Crystal, Space group, Case, Method, Result, lab value
ordered Mg0.5Zn0.5O, "R3m, No. 160", -, r2SCAN meta-GGA, ΔE_f -2.2 eV atom⁻¹, -
CsBr, "Pm-3m, No. 221", same cell size and shape as CsCl, DFT-LDA, theoretical E_g (direct) 4.411 eV, unstrained CsBr (Pm-3m): band gap = 7.18 eV